First-principles data

Task: estimate the DFT-PBE result for Al3PAsSb (No. 44).
Answer: E_form -0.38 eV per atom

Q: What does DFT-PBEsol give for Hf3Si3N8 (No. 174)?
A: The harmonic mean of the directional hole effective masses is 3.332 mₑ.